When AgNiCl$_2$F$_3$ (C2/c, no. 15) is calculated with r2SCAN+U, the average electron effective mass is 4.20 m_0.

We ran r2SCAN meta-GGA on ordered Rb$_{1.5}$Li$_{0.5}$PuO$_3$ (C2/m, no. 12) and found that its average electron effective mass is 13.00 m_0.

We ran r2SCAN meta-GGA on Sr$_3$MgH$_8$ (P6$_3$mc, no. 186) and found that its average electron effective mass is 0.68 m_0.

When La$_{10}$S$_{19}$ (P4$_2$/n, no. 86) is calculated with r2SCAN meta-GGA, the average electron effective mass is 0.47 m_0.

We ran r2SCAN meta-GGA on GeRuS (Pmn2$_1$, no. 31) and found that its average electron effective mass is 0.80 m_0.

We ran r2SCAN meta-GGA on LiAc4AgO8 (Cmmm) and found that its average electron effective mass is 1.20 m_0.

When K2BeGeSe4 (I-4) is calculated with r2SCAN+rVV10, the average electron effective mass is 2.30 m_0.

We ran r2SCAN+U+rVV10 on NiPt(NH$_3$)$_4$(C$_2$O$_4$)$_2$·4H$_2$O (I222, no. 23) and found that its average electron effective mass is 23.00 m_0.

We ran r2SCAN meta-GGA on TlEuW$_2$O$_8$ (C2/c, no. 15) and found that its average electron effective mass is 13.00 m_0.

When K$_2$IF$_5$ (P$\bar{1}$, no. 2) is calculated with r2SCAN meta-GGA, the average electron effective mass is 3.90 m_0.

We ran r2SCAN meta-GGA on Li$_3$Mg$_2$AuO$_6$ (C2/m, no. 12) and found that its average electron effective mass is 2.10 m_0.

Experiment gives HgS (F-43m) an electron mass of 0.05 m_e (zinc blende). We ran HSE06 + spin-orbit coupling on β-HgS (F$\bar{4}$3m, no. 216) and found that its average electron effective mass is 0.05 m_0.

We ran r2SCAN meta-GGA on Ca$_6$Ge$_2$O (P2$_1$/c, no. 14) and found that its average electron effective mass is 0.60 m_0.

We ran r2SCAN+rVV10 on AgCmTe$_2$ (P$\bar{4}$2$_1$m, no. 113) and found that its average electron effective mass is 0.58 m_0.

We ran r2SCAN meta-GGA on monoclinic Sr2Ag3US6 (C2/m) and found that its average electron effective mass is 3.90 m_0.

We ran r2SCAN+rVV10 on C18H14CuN8 (P-1) and found that its average electron effective mass is 50.00 m_0.

When Li$_4$MnW$_3$O$_{12}$ (P2, no. 3) is calculated with r2SCAN+U, the average electron effective mass is 2.50 m_0.

When BiCu2GaSe4 (I-42m) is calculated with r2SCAN+rVV10, the average electron effective mass is 0.57 m_0.

When ordered CaSe$_{0.5}$S$_{0.5}$ (P4/nmm, no. 129) is calculated with r2SCAN meta-GGA, the average electron effective mass is 0.42 m_0.

When C$_{10}$H$_{12}$Br$_2$O$_4$ (P2$_1$/c, no. 14) is calculated with r2SCAN+rVV10, the average electron effective mass is 4.20 m_0.

We ran r2SCAN+U+rVV10 on K$_2$TlCrCl$_6$ (P2$_1$/c, no. 14) and found that its average electron effective mass is 30.00 m_0.

When TaCu$_3$Po$_2$Se$_2$ (Cmm2, no. 35) is calculated with r2SCAN+rVV10, the average electron effective mass is 0.92 m_0.

When EuAlTaO$_5$ (C2/c, no. 15) is calculated with r2SCAN meta-GGA, the average electron effective mass is 1.20 m_0.

We ran r2SCAN meta-GGA on NaGdO$_2$ (I4$_1$/amd, no. 141) and found that its average electron effective mass is 0.45 m_0.

When CsVP$_2$S$_7$ (C2, no. 5) is calculated with r2SCAN meta-GGA, the average electron effective mass is 9.80 m_0.

When C$_{22}$H$_{18}$CoN$_2$O$_{10}$ (P$\bar{1}$, no. 2) is calculated with r2SCAN+rVV10, the average electron effective mass is 4.40 m_0.

We ran r2SCAN+rVV10 on FrLi$_2$P (Pmmn, no. 59) and found that its average electron effective mass is 0.24 m_0.

When PtSi$_{64}$ (R$\bar{3}$m, no. 166) is calculated with r2SCAN meta-GGA, the average electron effective mass is 0.39 m_0.

We ran r2SCAN meta-GGA on Ag$_2$Cr$_3$NbS$_8$ (P222$_1$, no. 17) and found that its average electron effective mass is 0.97 m_0.

When MgAl$_2$Si$_6$O$_{16}$ (P1, no. 1) is calculated with r2SCAN meta-GGA, the average electron effective mass is 0.61 m_0.

When Cs$_4$GeO$_4$ (P$\bar{1}$, no. 2) is calculated with r2SCAN meta-GGA, the average electron effective mass is 0.61 m_0.

We ran r2SCAN+rVV10 on BaMoO$_4$Cl (C2/m, no. 12) and found that its average electron effective mass is 14.00 m_0.